Formula  Symmetry  System  Functional  Remark  Surface energy σ [J/m^2]
LiCuCl₄  P2₁/c  (010) facet  r2SCAN+rVV10  -  0.3
Ag₂CdSiTe₂Se₂  C2  (100) facet  r2SCAN+rVV10  -  0.3
Zr₂O  Pbcn  (111) facet  r2SCAN  -  2.0
Ti₃AlC₂ MAX phase  -  (101̄1) facet  r2SCAN+rVV10  -  2.6
Rh₂Zn₃Sn₂  P6₃/mmc  (101̄3) facet  r2SCAN  -  1.1
TlSc₄Se₃  P6₃/mmc  (213̄0) facet  r2SCAN+rVV10  perhaps lowered by a distortion  1.0
Mn5Ga  Cmmm  (131) surface  r2SCAN  -  1.4
RbAlI₃  P2₁/c  (010) facet  r2SCAN+rVV10  -  0.2
ScNi₂Ge₃  I4/mmm  (101) facet, spin-unpolarized  r2SCAN  perhaps lowered by a distortion  1.3
ZrTi₂  P6/mmm  (112̄2) facet  LDA  -  2.1
Sc₂MgO  P6₃/mmc  (202̄3) facet  r2SCAN+rVV10  -  1.4
Zn₁₆VW₇O₃₂  C2  (010) facet  r2SCAN+U  -  0.3